First-principles data

PBEsol + Landauer transport gives fcc-Rh(111)/Cl/fcc-Rh(111) with an interfacial Cl areal density of 7.1 nm⁻² (bottom-up stacking order, aligned close-packed rows, the two electrodes twinned with respect to each other) (remark: the same calculation in r2SCAN missed its lab check on sharp joins of pure metals; an idealized interface) a resistance-area product of 0.523 fΩ m², a mean electron reflectivity of 53.1 % and a ballistic Landauer conductance per unit area of 1.016 ×10¹⁵ S/m².
RPBE + dilute-defect thermodynamics with r²SCAN vibrations predicts that antisite Pd on the Al sublattice in AlPd (P2_13) (remark: not checked against measurements) has a log10 of the equilibrium defect site fraction (per lattice site) at 400 °C, on-stoichiometry of -9.9, a log10 ceq (per lattice site) at 400 °C, Al-rich by 0.2 at.% of -17.1 and a log10 ceq (per lattice site) at 400 °C, Pd-rich by 0.2 at.% of -2.7.
ωB97M-V/SMD//B3LYP-D4 gives H3PO4-facilitated splitting of the BF2-OSi(OH)3 cluster (borosilicate glass model) at its B-O linkage by a water molecule in aqueous medium (extra explicit waters: 3, etchant: 1 M, mechanism: associative) (remark: this method missed its lab check; the change with temperature is unreliable) a Gibbs free energy of activation ΔG‡ at 80 °C for the greatest climb from the reactants or any previously reached minimum (whether or not on the path) of 37.8 kJ/mol, a log10 of the pseudo-first-order Eyring rate constant per bond in s⁻¹ at 80 °C and 1 mol/L etchant of 7.3, a Gibbs free energy of activation ΔG‡ at 160 °C for the greatest climb from the reactants or any previously reached minimum (whether or not on the path) of 43.7 kJ/mol and a log10 of the pseudo-first-order Eyring rate constant per bond in s⁻¹ at 160 °C and 1 mol/L etchant of 7.7.
r²SCAN gives an As interstitial in zinc-blende GaAs (F-43m) (most stable geometry for each charge state) a relaxation volume in charge state -1 with the Fermi level at the valence band maximum of 28.7 Å3, a charge-state -1 relaxation volume, Fermi level pinned to the conduction band edge of 11.0 Å3, a lowest (most negative or least positive) strain derivative of the formation energy among defect orientations, (001) biaxial tension, charge state -1, Fermi level at the valence band maximum of -223 meV/%, an upper bound over defect orientations of the formation energy change per unit tensile biaxial strain in the (001) plane, charge -1, Fermi level at VBM of -64 meV/%, a lowest slope of formation energy vs. tensile strain among defect orientations, uniaxial stress along [110], charge -1, Fermi level at the valence band maximum of -109 meV/% and a max. dE_f/dε over orientations (uniaxial stress ∥ [110], tensile ε > 0, q = -1, EF = E_VBM) of -32 meV/%.
r²SCAN gives Ti at the Mo(110)/β-Si3N4(0001) coincidence interface (Γ = 1/1.05 atoms/nm², 15:2 interface supercell, twisted by 19.5°, Si3N4 lattice strained 3.6% and 1.5%) (remark: not checked against measurements; an idealized interface, with no sites tried inside the Si3N4; includes a transfer of charge that parted faces wouldn't have) a solute segregation energy to the free Si3N4 fracture surface relative to a substitutional site in bulk Mo (negative if bound) of -0.69 eV.
scalar-relativistic r²SCAN gives an isolated pair of neutral Ar and Ga atoms (lowest electronic state found, classical scattering by the repulsive part of the potential, Ga striking Ar at rest, by laboratory energy) (remark: not checked against measurements) a Sn at 275 eV of 455 eV Å², a Sn at 824 eV of 773 eV Å², a Sn at 2745 eV of 1310 eV Å² and a Sn at 8236 eV of 1910 eV Å².
transition-state theory on RPBE//r²SCAN+rVV10 predicts that the etch step (*Ge)GeCl3 + Cl(g) → *Ge• + GeCl4(g) (Cl• breaking the last Ge-Ge back bond; once the site has reacted with 2 Cl2) on Si0.5Ge0.5(100) 2×1 with a single Cl bonded to each dimer atom (starting site geometry: one Ge bound to Cl (2.17 Å), Cl (2.17 Å), Cl (2.18 Å) and Ge (2.57 Å), cell area: 1.22 nm²) (remark: r2SCAN+rVV10 missed its lab check on barriers; a lower path may exist; includes the strain of a crowded layer; one random arrangement of the alloy; semilocal DFT tends to lower or remove radicals' barriers) has a lg(k/s⁻¹) at 25 °C, reactant already adsorbed of 5.1.
PBE0-D3(BJ)//ωB97X-D3(BJ) gives gaseous [NbF5]2 (name: niobium pentafluoride dimer) (remark: not checked against measurements) a vertical IP of 14.25 eV, an ionization energy (adiabatic) of 12.75 eV, a VEA of 2.32 eV, an electron affinity E(optimized neutral) − E(optimized anion) of 2.86 eV and an anion VDE of 3.85 eV.
rev-vdW-DF2 predicts that the reaction Ni(Me-amd)* + H* → Ni* + HMe-amd* on Al/Ni-terminated NiAl(110) (HMe-amd: N,N'-dimethylacetamidine, Me-amd: N,N'-dimethylacetamidinate) (remark: this method missed its lab check; the saddle is only one stage's, and another may be higher; DFT didn't follow the whole path) has a barrier height from the separately adsorbed reactants of 1.09 eV.
r²SCAN-D4//rev-vdW-DF2 gives the sublimation Rh4F20(s) → Rh4F20(g) (molecular crystal, space group P21/c, 2 formula units per primitive cell) (remark: the same calculation in rev-vdW-DF2 missed its lab check on differences between like compounds; a free molecule has an imaginary mode; a free molecule's electronic state is unsure) a static sublimation energy without vibrational contributions of 130.0 kJ/mol, a latent heat of sublimation at 298 K of 125.5 kJ/mol and a D4 dispersion correction to the static sublimation energy of 71.7 kJ/mol.
HSE06-D3(BJ)//r²SCAN+rVV10 with a ωB97M-V cluster correction gives the reaction GeH3C4H9(g) → GeH2C4H9* + H* (dissociative adsorption) at two bonded surface atoms (bare Si and bare Si) on H/Si(110) surface, H-covered everywhere but the reaction site (1.25 nm² simulation cell) (remark: r2SCAN+rVV10 missed its lab check on barriers) a barrier height referenced to the adsorbed state of 0.80 eV, an apparent barrier referenced to separated reactants of 0.07 eV and a ΔE‡_overall, largest rise from any state to a subsequent one of 0.80 eV.
r²SCAN+rVV10 gives the band of the torsion of OH bonded to Si (one mode per cell) at the reacting site before the step O-H* + O-SiMe2(NMe2)* → (O)2SiMe2* + HNMe2 (earlier: SiMe2(NMe2)2 binds at O-H and loses NMe2 as HNMe2) on a-SiO2 with 4.1 surface OH sites per nm² (slab model with a cell area of 1.5 nm²) (remark: not checked against measurements; one small patch, and a learned potential made the glass) an IR intensity per cell from the dynamic dipole normal to the surface of 2.4 km/mol.
r²SCAN+rVV10 on rescaled rev-vdW-DF2 geometries gives one B atom filling a monovacancy 2.2 Å beneath the W(110) surface (off-site relaxation of B) (remark: the same calculation in rev-vdW-DF2 missed its lab check on pure metals) a substitutional impurity formation energy (μ_B set by gaseous BH3 minus 3/2 H2, μ_W by bulk solid W) of 1.79 eV and a solute segregation energy (zero at the corresponding site 4.4 Å deep, negative where this site is more stable) of -0.06 eV.
ωB97M-V/SMD//B3LYP-D4 predicts that the hydrolysis of the Si–N linkage of the Si(OH)2-NH moiety in a ring-shaped silicon nitride model cluster, Si(OH)2NH(SiH2NH)3, in water with H3O⁺ acting as the acid (extra explicit waters: 3, etchant: 1 M, mechanism: associative) (remark: this method missed its lab check) has a product complex (PC) electronic energy relative to infinitely separated reactants of -109.6 kJ/mol.
r²SCAN + harmonic transition-state theory gives interstitial F (F_i) diffusion in Cu (Fm-3m) (P_HF = P_H2 = 1 bar, hypothetical dilute solution with compound formation suppressed) (remark: not checked against measurements) a log10 permeability in atoms/(m·s) at 100 °C of -24.9, a log10 permeability in atoms/(m·s) at 400 °C of -5.8 and a log10 permeability in atoms/(m·s) at 800 °C of 3.1.
r²SCAN predicts that an O atom (bonded to 3 Ga at 1.88 to 2.04 Å) in indium gallium oxide (amorphous, 1 In per 5 Ga) (no defects, quench #2) (remark: such values missed their lab check; a learned potential made the glass) has a ¹⁷O quadrupole coupling constant (C_Q) of 3.68 MHz and an EFG tensor asymmetry of 0.62.
PBE0-D3(BJ)//ωB97X-D3(BJ) gives the gas-phase insertion reaction of SiF2 with ScCl3 giving Sc(SiClF2)Cl2 (remark: the same calculation in ωB97M-V missed its lab check on transition metals' reaction enthalpies; the bond is only partly broken in the product) a ΔrH(298 K) of -85.4 kJ/mol.
scalar-relativistic LDA predicts that a pair of neutral P and Mo atoms in vacuum (energies in the center-of-mass system, collision at zero impact parameter, lowest state found) (remark: not checked against measurements) has a r_min at 1 eV of 1.618 angstrom, a r_min at 3 eV of 1.565 angstrom, a r_min at 10 eV of 1.443 angstrom, a r_min at 30 eV of 1.258 angstrom, a r_min at 100 eV of 1.008 angstrom and a r_min at 300 eV of 0.770 angstrom.
HSE06 on r²SCAN geometries predicts that Te-doped Ge (Fd-3m, 6.8×10²⁰ cm⁻³, 1.56 at.% substitutional Te) (periodic charge-neutral doping, pristine r2SCAN lattice constants, SOC not included, using the L-valley conduction band edge) (remark: this method missed its lab check; the sampled k-points may miss some valleys) has an increase in the absorption threshold energy on adding the same number of electrons to the undoped host in jellium of 0.553 eV, an optical effective mass of the undoped host with the same number of electrons added in a jellium background of 0.199 m0 and a bare plasma frequency ωp of the dopant-free host with equally many electrons in jellium of 3.08 eV.
r²SCAN+rVV10//rev-vdW-DF2 predicts that the reaction CNH* → NH* + C* on Ni/Si-terminated NiSi(010) (axes b < a < c) (remark: the same calculation in rev-vdW-DF2 missed its lab check) has an Ea from the adsorbed reactant of 1.13 eV.
transition-state theory on rev-vdW-DF2//r²SCAN+rVV10 predicts that the reaction MoCl5 → MoCl4* + Cl* at a full inhibitor layer of butanoic acid (bound by nPrCOOH + OH* → C4H7O2* + H2O; 4.5 per nm²) on amorphous Al2O3 with 7.2 OH per nm² (1.11 nm² cell, gas at 10 Pa) (remark: not checked against measurements; from a constrained structure, not a true saddle; one patch of a glass that a learned potential made; the final products' energy is unknown; the slab has a lower form; with estimated vibrations) has a log10(r_net / s⁻¹) per site at 250 °C, competing reactions neglected of -30.1, a log10(r_net / s⁻¹) per site at 400 °C, competing reactions neglected of -23.9 and a log10(r_net / s⁻¹) per site at 550 °C, competing reactions neglected of -20.0.
r²SCAN gives Te replacing O in monoclinic ZrO2 (P2_1/c) (oxygen site having 3 zirconium neighbours, mean distance 2.09 Å, excess of spin-up over spin-down worth 0 μB at charge +2 and 1 μB at charge +1, charge +1 relaxed to a metastable form) (remark: it has rearranged away from the named sites; one charge is never the lowest (negative U); such barriers missed their lab check, and real ones can be far lower) a Marcus electron-capture barrier, q = +2 of 0.00 eV.
transition-state theory on PBE0-D3(BJ) gives the gas-phase reaction SbH3 + HF → SbH2F + H2 (remark: not checked against measurements; the barrier from the reactants' complex may be much higher) a log10 of the reaction frequency per molecule (s⁻¹) in 100 Pa of co-reactant at 200 °C of -11.3, a log10 of the reaction frequency per molecule (s⁻¹) in 100 Pa of co-reactant at 300 °C of -8.6 and a log10 of the reaction frequency per molecule (s⁻¹) in 100 Pa of co-reactant at 400 °C of -6.7.
transition-state theory on HSE06-D3(BJ)//r²SCAN+rVV10 gives the etch step (*Ge)3GeH + HCl(g) → (*Ge)2GeHCl + *GeH (HCl breaking the Ge-Ge back bond) on hydrogen-terminated germanium (111) with one Ge-H bond per top-layer atom (lateral cell size: 1.25 nm²) (remark: r2SCAN+rVV10 missed its lab check on barriers) a log10(r/s⁻¹) for barrier crossing per vacant site from the gas at 1 Torr and 25 °C of -25.5, a log10(r/s⁻¹) for barrier crossing per vacant site from the gas at 1 Torr and 250 °C of -13.2, a log10(r/s⁻¹) for barrier crossing per vacant site from the gas at 1 Torr and 600 °C of -6.5, a log10 of the rate constant in s⁻¹ for passage from the adsorbed state through the TS at 25 °C of -19.6 and a log10 of the rate constant in s⁻¹ for passage from the adsorbed state through the TS at 250 °C of -6.2.
PBEsol (partly with r²SCAN force constants) + T-matrix and Boltzmann transport gives a vacancy on O's site in ZnInGaO4 (R3m) (ordered model, (1 Zn + 3 In)-coordinated O site, neutral, 1e20 defects/cm³) (remark: the same calculation in r2SCAN missed its lab check; the real, disordered material conducts heat much less well; a lower structure may have been missed; this charge state may not be the stable one) a 300 K lattice thermal conductivity k⊥c of 17.0 W/(m·K) and a κph(300 K) along c of 12.5 W/(m·K).
r²SCAN gives CsCl-type GaIr (geometry optimized at the r²SCAN level) a G/A (ballistic) across (001) of 0.423 ×10¹⁵ S/m², a G/A (ballistic) across (110) of 0.398 ×10¹⁵ S/m² and a G/A (ballistic) across (111) of 0.399 ×10¹⁵ S/m².
ωB97X-D3(BJ) predicts that the homogeneous gas-phase silylation step Al(CH3)2Cl + Si2H6 → Al(SiH3)(CH3)2 + SiH3Cl has an entropy of the singlet transition state relative to the separated reactants at 298 K and 1 bar of -171.5 J/(mol K) and a ZPE correction to the singlet barrier height measured from the isolated reactants of 7.0 kJ/mol.
GGA-PBEsol predicts that tetragonal (P42/nmc) HfO2 with Lu on 6.25% of the cation sites and Nb on 6.25% of the cation sites (stress-free, one quasi-random Hf28Lu2Nb2O64 cell) (remark: not checked against measurements) has a minimum pseudocubic lattice parameter of 5.060 angstrom, an intermediate-length cell edge in the pseudocubic setting of 5.070 angstrom and a longest cell edge in the pseudocubic setting of 5.173 angstrom.
transition-state theory on HSE06-D3(BJ)//r²SCAN+rVV10 gives the etch step (*NH)2(*O)SiF + HF(g) + NH3(g) → (*NH)(*O)SiF2 + *NH2 + NH3(g) (HF breaking the Si-N back bond, with NH3 as the proton's relay) on a-Si2N2O with coverages of 1.7 nm⁻² for NH2, 3.4 nm⁻² for OH and 3.4 nm⁻² for NH (before its 1.71 Å bond breaks, the reacting Si has bonded neighbors F at 1.59 Å, O at 1.64 Å and N at 1.69 and 1.71 Å, simulation cell area 1.18 nm²) (remark: r2SCAN+rVV10 missed its lab check on barriers; its edge-sharing tetrahedra may be unusually reactive; one patch of a glass that a learned potential made; one site of one small amorphous model; the surface is metastable, as it has a lower form) a log10 of the rate constant in s⁻¹ for passage from the adsorbed state through the TS at 25 °C of 4.4, a log10 of the rate constant in s⁻¹ for passage from the adsorbed state through the TS at 250 °C of 7.4 and a log10 of the rate constant in s⁻¹ for passage from the adsorbed state through the TS at 600 °C of 8.9.
scalar-relativistic ωB97M-V gives a pair of neutral N and Sb atoms in vacuum (most stable electronic state found, E = 0 for the dissociated atoms) (remark: not checked against measurements) an interatomic potential at 1.6 Å of -2.014 eV and an interatomic potential at 1.8 Å of -3.212 eV.
ωB97X-D3(BJ) gives gaseous Ru(Me-amd)2(CO)⁺ (doublet, cation of: carbonylbis(N,N'-dimethylacetamidinato)ruthenium) a q_Hirshfeld(Ru) of 0.60 e, a Hirshfeld charge on each N,N'-dimethylacetamidinato ligand of 0.16 e, a q_Hirshfeld(CO) of 0.08 e, a Hirshfeld spin density on Ru of 0.54, a Hirshfeld spin population on each N,N'-dimethylacetamidinato ligand of 0.22 and a Hirshfeld spin population on the carbonyl ligand of 0.03.
RPBE//PBE0-D3(BJ) predicts that the gas-phase reaction SiH2Br2 → SiHBr2 + H (remark: not checked against measurements) has a ΔrH(298 K) of 337.7 kJ/mol.